Calculated properties

bixbyite In2O3, indium-site sodium, charge -1, spin 1/2, on the In site with 6 O at a mean 2.18 Å, about C1 symmetry, nucleus: In with 6 O at 2.15 to 2.22 Å, 4.54 Å from the atom with the most spin | HSE06 (remark: this charge is never the stable one) | quadrupolar coupling constant C_Q of ¹¹⁵In 152 MHz | asymmetry parameter η 0.28 | Voronoi spin population of the atom 0.000 electrons | N_s↑ − N_s↓ in the atom's PAW sphere -0.001 electrons | N_d↑ − N_d↓ in the atom's PAW sphere 0.001 electrons
Hf site occupied by Si in a stack of amorphous HfO2 between two W(110) contacts with an extra 6.2 O per nm², interface #1, 3.2 Å from the electrode's outermost atomic layer, in amorphous HfO2, CN = 7 (O), 8.8×10¹³/cm² | LAK (remark: one site in one model; includes a wider rearrangement of the stack; not checked against measurements) | formation energy E_f with E_F set by the electrode (Si and hcp Hf references) 3.26 eV
amorphous Ga-Zn oxide (Ga:Zn = 1:1), Zn atom (bonded to 4 O at 1.93 to 2.01 Å), defect-free, quenched sample 2 | r²SCAN with semicore states (remark: such values missed their lab check; a learned potential made the glass) | ⁶⁷Zn NQCC (C_Q) -13.9 MHz
Al2O3 on the As-terminated (001) face of GaAs, O atom (bonded to 3 Al at 1.71 to 1.91 Å; 1.9 Å into the amorphous Al2O3 from the interface) in a stack | PBEsol ΔSCF on HSE06 geometries (remark: atoms' shifts narrowly missed their lab check; one small model of the interface) | O 1s core-level shift with respect to the mean binding energy in the a-Al2O3 interior -0.52 eV | initial-state O 1s core-level shift with respect to the average line position inside the a-Al2O3 -0.13 eV | O 1s binding-energy shift due to final-state effects (reference: average line inside the amorphous Al2O3 film) -0.39 eV